Calculations on Pt interstitial in a-Ru72B28 (atom relaxed after insertion at the largest voids, unweighted mean over sites) with PBEsol on r²SCAN geometries (remark: not checked against measurements; a learned potential made the glass; other atoms move most in some hops) yield a solution energy at the easiest hop's saddle (against bulk Pt) of 2.74 eV.
With LAK on r²SCAN geometries, we obtain for an O atom (bonded to 3 In at 2.04 to 2.10 Å) in amorphous In-Ga-Zn oxide (In:Ga:Zn = 3:2:1) (defect-free, quenched sample 3) (remark: such values missed their lab check; a learned potential made the glass) a quadrupole coupling C_Q of ¹⁷O of 5.04 MHz.
Calculations on the gas-phase dissociative electron attachment e⁻ + Mn(OH)(hfac) → Mn(OH)⁻ + hfac (hfac: hexafluoroacetylacetonato) with PBE0-D3(BJ)//ωB97X-D3(BJ) (remark: not checked against measurements) yield a thermochemical threshold energy at 0 K of 3.79 eV.
Calculations on a Ga atom (bonded to 4 O; 3.43 Å from the defect) at an O vacancy holding one H (charge -1; as H on metal; the missing O was bonded to 2 Ga and 1 Zn; nearest metals Ga at 1.6 Å, Ga at 1.6 Å, Zn at 2.3 Å, Ga at 2.9 Å and Ga at 3.1 Å) in a-GaZnO (Ga:Zn = 5:1) with LAK on r²SCAN geometries (remark: such values missed their lab check; a learned potential made the glass; metals trap two of the electrons; the sign means little, as η is near 1) yield a quadrupole coupling C_Q of ⁷¹Ga of 11.6 MHz.
Calculations on a free-standing (001) film of 6 cation layers cut from polar orthorhombic (Pca21) ZrO2 (polar axis c, 1×2 cell, with 2 × (OH⁻ added on the positive face and H⁺ added on the negative face), doped with 2 Dy for Zr and 1 O vacancy per 53 Å² cell, dopants in the outermost cation layer at the polarization's positive face) with r²SCAN+rVV10 (remark: not checked against measurements; includes a lasting rearrangement of the host) yield a mean change on doping in the bond vectors of cation layer 1 (counted from the polarization's positive face) of 0.74 Å, a mean change on doping in the bond vectors of cation layer 2 (counted from the polarization's positive face) of 0.27 Å, a mean change on doping in the bond vectors of cation layer 3 (counted from the polarization's positive face) of 0.09 Å, a mean change on doping in the bond vectors of cation layer 4 (counted from the polarization's positive face) of 0.03 Å, a mean change on doping in the bond vectors of cation layer 5 (counted from the polarization's positive face) of 0.02 Å and a mean change on doping in the bond vectors of cation layer 6 (counted from the polarization's positive face) of 0.01 Å.
With rev-vdW-DF2, we obtain for the band of the O-H stretch of hydrogen-bonded OH bonded to Si (the higher in wavenumber of 2 such; one mode per cell) at the reacting site after the step O-H* + SiMe3(NMe2) → O-SiMe3* + HNMe2 on α-quartz SiO2(0001) with 9.7 geminal SiOH/nm² (slab model with a cell area of 1.4 nm²) (remark: the product may have lower forms) a mean length of the stretching bonds of 0.988 Å.
With r2SCAN meta-GGA, we obtain for decohesion at a (111) layer of ruthenium atoms substituting for copper in Cu (space group Fm-3m) (1 Ru per 3 primitive in-plane unit cells (planar density 6.03 × 10¹⁴ cm⁻²), electrically neutral cell, fracture plane between layers initially 2.06 Å apart) (remark: this method missed its lab check) a change in the relaxed work of separation per Ru atom (its segregation energy from the crystal to the new surface, negative if it embrittles) of 0.14 eV and a relative change in the relaxed work of separation (from the pure crystal's) of 4.2 %.
With rev-vdW-DF2, we obtain for MnSn(CO)5Cl3(s) (molecular solid, P21/c, 8 f.u. per primitive cell) (remark: this method missed its lab check on differences between like compounds; melting and decomposition are ignored; this method overstates metal-organics' vapor pressures, on average over tenfold; a very soft mode may overstate the entropy and pressure; this functional's sublimation energies depend on the pseudopotentials) a log10 of the vapor pressure in Pa (25 °C) of 0.1, a log10 of the vapor pressure in Pa (75 °C) of 2.4, a log10 of the vapor pressure in Pa (125 °C) of 4.2 and a sublimation temperature at a vapor pressure of 1 Torr of 341 K.